Li<sub>3</sub>Al [No. 63], no spin
functional: DFT-PBE
volume: 16.9 A^3/atom

ordered K<sub>0.5</sub>Na<sub>0.5</sub>Se<sub>0.5</sub>S<sub>0.5</sub> [No. 186]
functional: r2SCAN+rVV10
volume: 27.9 A^3/atom